Calculated properties

Crystal  Symmetry  Case  Theory  Remark  Result  measured
tetragonal AlSb (aluminum antimonide)  P4<sub>2</sub>/mnm, #136  (110) face, 13.3 Å film  HISS+SOC  -  CBM depth below vacuum 4.15 eV  AlSb (F-43m): electron affinity = 3.65 eV (single crystal, (110) face, photoelectric threshold minus gap)
monoclinic La<sub>6</sub>PSb<sub>5</sub>  C2/m, #12  Y replacing La (site 2 of 2), 1 in 18  HSE06  -  electronic density of states near the Fermi level (within about 0.4 eV) 0.109 states/eV per atom  -
Sr2AgZn  P4/mmm  (110) surface, 5.4 Å film  r²SCAN  -  electronic density of states near the Fermi level (within about 0.2 eV) 0.916 states/eV per atom  -
orthorhombic Nb<sub>3</sub>Co<sub>4</sub>Ge<sub>4</sub>  Immm, #71  -  MACE-MPA-0 (machine-learned potential)  -  arithmetic mean of the Voigt and Reuss shear moduli 89.75 GPa; E<sub>VRH</sub> 236.3 GPa; highest zone-center phonon frequency of the computed cell 315.8 1/cm; Poisson's ratio (Voigt–Reuss–Hill average) 0.316; polycrystalline longitudinal sound velocity 6.232 km/s; transverse wave speed c<sub>T</sub> in a polycrystalline solid 3.230 km/s  -
(001) monoclinic Nb<sub>2</sub>Co<sub>7</sub> surface  C2/m, #12  17.5 Å film  r²SCAN  doubtful  vacuum work function 4.72 eV  -
orthorhombic InAsS<sub>3</sub>  Pnma, #62  Si replacing As, 1 in 8  r2SCAN+D4  doubtful  substitutional energy 0.03 eV  -
Ca2Pb  Pnma  (100) surface, 18.4 Å film  PBEsol  -  IP 2.67 eV  -
Ti8N4O  P-4m2  neutral N vacancy (site 1 of 3), 26-atom cell, from the pure elements  HSE06  doubtful: it includes the strain energy of another functional's geometry  formation energy E<sub>f</sub> 3.58 eV  -
KNaPdS2  Cmc21  (010) surface, 22.0 Å film  LDA  doubtful: it includes the strain energy of another functional's geometry  surface energy σ 0.56 J m⁻²  -
Mg2Mn2TeSe3  Fmm2  -  PBEsol+DMFT  not the ground state  calculated E<sub>g</sub> 2.34 eV  -
trigonal Hf<sub>3</sub>AlCN  P-3m1, #164  -  optB88-vdW  -  electronic density of states near the Fermi level (within about 0.4 eV) 0.344 states/eV per atom  -
monoclinic Ca<sub>2</sub>Mg<sub>10</sub>Al<sub>3</sub>Ga  C2, #5  -  HSE03  doubtful: the cell and its end members may not have kept one structure  ΔE<sub>mix</sub> vs. Immm CaMg<sub>5</sub>Ga<sub>2</sub> and Immm CaMg<sub>5</sub>Al<sub>2</sub> 9.897 meV/atom  -